{"formula": "CsPr2Ag3Te5", "sg": "Cmcm", "xc": "HSE06", "remark": "4f levels left out", "calculated least direct gap [eV]": 1.74}
{"formula": "NbSbTe (10-1) surface", "sg": "C2/m", "xc": "r2SCAN+rVV10", "remark": "perhaps lowered by a distortion", "surface energy [J/m²]": 0.31}
{"formula": "Te", "sg": "I422", "xc": "diffusion Monte Carlo on cohesion (with LDA's fixed nodes)", "cohesive energy by diffusion Monte Carlo [eV per atom]": 2.22, "observed": "Te (P3121): cohesive energy = 196.73 kJ/mol (atomisation enthalpy at 298 K)"}
{"formula": "CaCu4In", "sg": "F-43m", "xc": "r²SCAN", "calculated band gap [eV]": 0.00}
{"formula": "HfZn2Sn", "sg": "P4/mmm", "xc": "r²SCAN", "volume [Å³ per atom]": 17.8}
{"formula": "A15 Ti3Ir", "sg": "Pm-3n", "xc": "r²SCAN", "density [g/cm³]": 8.90, "energy above competing phases [meV/atom]": -29, "cohesive energy [eV/atom]": 5.91, "states at Fermi level [per eV per atom]": 0.94}
{"formula": "ErNiRu", "sg": "Imma", "xc": "r²SCAN", "shear modulus [GPa]": 53, "Young's modulus [GPa]": 144}
{"formula": "double perovskite Ba2MnWO6", "xc": "HSE06", "net magnetic moment [μB per atom]": 0.00}